## RaPd2P4 (I4/mmm, no. 139)
DFT (r2SCAN) results
ΔHf: -0.7 eV per atom

## Y2Ge (P-62m, no. 189), (10-10) surface plane
DFT (r2SCAN) results
surface formation energy: 1.0 J/m²

## olivine magnesium orthogermanate, (121) surface plane
DFT (r2SCAN) results
remark: perhaps lowered by a distortion
surface formation energy: 1.4 J/m²

## Ga8Sb7N (F-43m)
r2SCAN+rVV10 results
atomic volume: 26 Å3/atom